{"compound": "NaSn3SbTe5", "space_group": "R3m", "method": "HSE06", "theoretical E_gap [eV]": 0.29}
{"compound": "manganese fluorotitanate (MnTiF6)", "space_group": "#148", "method": "r2SCAN+U", "volume expansion upon Li insertion [%]": -0.4, "mean lithium intercalation potential [V]": 2.47, "mean binding energy of lithium atoms occupying interstitial voids [eV atom⁻¹]": 2.47, "lithium atoms accommodated per host formula unit": 1, "E_hull of the Li-filled phase (that phase excluded from the hull) [meV per atom]": 31}